Calculations on a (100)-oriented surface of Ti8Si (I4/mmm) (12.9 Å thick layer) with PBEsol yield an electron work function of 3.6 eV.

Calculations on an Au-for-Sn substitution in chalcopyrite SnCdP2 (1-in-8 replacement) with r2SCAN yield a lattice parameter a of 5.922 Å, a c-axis length of 11.50 Å, a doped-site bond distance d_avg, averaged over the 4 nearest neighbours of 2.407 Å and a volumetric strain based on volume per atom of -1.272 %.

With r2SCAN, we obtain for a neutral H interstitial in Rh2Ru (P-3m1) (27-atom simulation cell) a maximum host-atom displacement of 0.029 Å.

Calculations on RhNb4Ti4 (I4/mmm) with r2SCAN yield an enthalpy of formation of -0.2 eV atom⁻¹.

With SOGGA, we obtain for CuSiF6 (P-1) a largest single-site spin moment (m_max) of 0.753 Bohr magnetons.

Calculations on a (100)-cut slab of Fe2O3 (≈10 Å thick, Fe → Al substitution at the outermost Fe sites) with r2SCAN yield a magnetic moment per atom of 1.3 μB per atom.

With r2SCAN, we obtain for a (10-10)-oriented surface of Ru6Nb2TaTi3 (P-3m1) (11.4 Å thick layer) an E_surf of 2.5 J m⁻².

With HSEsol, we obtain for a (001)-oriented surface of Y3Te2S2 (C2/m) (21.5 Å thick layer) an electronic DOS in a window of about ±0.2 eV centered on the Fermi energy of 0.236 states/eV per atom.

With LDA, we obtain for a (001)-oriented surface of NbGe (P213) (7.6 Å thick layer) an electron work function of 4.3 eV.

Calculations on MgZn5S2Se4 (Cm) with PBE0 yield a theoretical E_gap of 3.3 eV.

With r2SCAN+rVV10, we obtain for a Zn-for-In substitution in CrInBaF6 (P3m1) (1-in-6 replacement) a theoretical largest energy gap near the Fermi level of 1.470 eV and a theoretical energy gap between occupied and unoccupied states of 1.470 eV.

Calculations on a neutral Nb vacancy (6-fold site) in a sheet of Nb2CSSe (35-atom cell, from the pure elements) with LDA (remark: doubtful: it includes the strain energy of another functional's geometry) yield a formation enthalpy of 6.6 eV.

With PBEsol, we obtain for AlSiS3 (P-31m) a θD^el of 507.1 K.

With PBEsol+D3(BJ), we obtain for Al2Ga3P4Sb (Cm) a theoretical E_gap of 0.0 eV.

Calculations on a (11-20)-oriented surface of Al2WV3C2 (P3m1) (5.8 Å thick layer) with HSE06 yield an electron work function of 3.9 eV.

With HSE06, we obtain for BSi2P (I-42d) a G_Hill of 106.3 GPa, a Hill-averaged Young's modulus of 250.2 GPa, an elastic tensor component C11 of 238.7 GPa, an elastic tensor component C12 of 74.97 GPa, an elastic tensor component C13 of 73.83 GPa and an elastic tensor component C33 of 236.6 GPa.

With N12, we obtain for MgSrBaS2I2 (I4mm) a V/N of 30 Å3/atom.

With PET-OMAD-S (machine-learned potential), we obtain for a Ti-for-Ta substitution (next to 10 Co and 2 Rh) in Co8RhTa3 (P2/m) (1-in-6 replacement) an energy of substitution of -0.2 eV.

With PBEsol, we obtain for a (110)-oriented surface of Fe4MnV5 (P4/mmm) (4.0 Å thick layer) a magnetic moment per atom of 0.0 μB per atom.

Calculations on an atomically thin sheet of ordered MoSe1.8Te0.2 (Cm) (1 layer thick) with MS-PBEl (remark: doubtful) yield an IP of 5.3 eV.

Calculations on Mg2TeO5 (C2/c) with HSE06 yield a theoretical largest energy gap near the Fermi level of 4.344 eV and a theoretical energy gap between occupied and unoccupied states of 4.344 eV.

Calculations on a (101)-oriented surface of alpha″-Fe8N (16.5 Å thick layer) with PBEsol yield an electronic DOS in a window of about ±0.2 eV centered on the Fermi energy of 0.854 states/eV per atom, a spin polarisation near the Fermi level of -18.88 % and a largest single-site spin moment (m_max) of 2.865 Bohr magnetons.

Calculations on N substituting for O (site 2 of 4) in Sc2ZnO4 (R3m) (1 in 16) with LDA (remark: doubtful: it includes the strain energy of another functional's geometry) yield an energy of substitution of 5.4 eV.

Calculations on a (11-20)-oriented surface of AlGaBa (P-6m2) (8.9 Å thick layer) with PBEsol+D3(BJ) (remark: doubtful: it includes the strain energy of another functional's geometry) yield an E_surf of 1.1 J m⁻².